With DD-PBE0 on HSE06 geometries, we obtain for Ir(Si) in diamond cubic silicon (Fd-3m, no. 227) (charge 0, spin 1/2, about C3v symmetry, nucleus: Si with 4 Si at 2.35 to 2.36 Å, 3.95 Å from the atom with the most spin, mean of 3 alike) (remark: the isotropic part lacks core polarization) a ²⁹Si Fermi contact term of -38.7 MHz and a silicon-29 dipolar hyperfine coupling constant (A∥ − A_iso)/2 of -5.21 MHz.